Calculated properties

crystal  system  theory  remark  surface stress σ_s parallel to the 7.19 Å side of the cell (+ tensile, − compressive) [N/m]  in-plane surface stress normal to the 7.19 Å lattice vector (positive = tensile) [N/m]  abs. shear surface stress (along the 7.19 Å cell axis) [N/m]
isolated slab with 5 metal-atom layers built from bulk P42/nmc ZrO₂ in the (101) orientation  planes indexed using lattice constants 3.6, 3.6, 5.2 Å, after adsorption of 3 HCl on each face of the 45 Å² cell  r2SCAN+rVV10  not checked against measurements  -1.01  1.12  0.34